Within BEEF-vdW on rev-vdW-DF2 geometries, an ordered monolayer of the alkyne C20H38 (R-C≡CH → RCC* + ½ H2, R = octadecyl) on pristine Ru(0001) (3.97 molecules/nm², 1 per cell) (remark: not checked against measurements) is found to have an energy change per molecule on reaction of the gas with the uncoated surface (negative if energy is released) of -3.22 eV and a Φ_bare of 5.23 eV.
Within r2SCAN+rVV10 on rev-vdW-DF2 geometries, an ordered monolayer of the alkyne C20H38 (R-C≡CH → RCC* + ½ H2, R = octadecyl) on pristine Cu(111) (5.21 molecules/nm², 2 per cell) (remark: not checked against measurements) is found to have an energy change per molecule on reaction of the gas with the uncoated surface (negative if energy is released) of -2.47 eV and a Φ_bare of 4.95 eV.